First-principles data

| Compound | Case | Theory | Remark | Result |
|---|---|---|---|---|
| clean Cu(111) | reaction Hthd → thd* + H* (by O-H scission; Hthd = 2,2,6,6-tetramethyl-3,5-heptanedione (enol)), 1.48 nm² periodic slab model | r2SCAN+rVV10 | not checked against measurements | E(adsorbed products) − E(separated reactants) -1.32 eV |
| FE BaTiO3 (tetragonal, P4mm, (001) orientation) between the O-terminated (110) faces of two RuO2 electrodes shorted together | 11 cation planes thick, ending in BaO, rutile RuO2 strained to fit the film, single domain, planes counted from the interface that the polarization points away from | r2SCAN+rVV10 | not checked against measurements; an interface reacted | N(EF) in cation plane 1 0.025 per eV per cation; N(EF) in cation plane 2 0.0035 per eV per cation; N(EF) in cation plane 3 0.00015 per eV per cation; N(EF) in cation plane 4 0.00012 per eV per cation; N(EF) in cation plane 5 2.7e-06 per eV per cation; N(EF) in cation plane 6 1.6e-05 per eV per cation |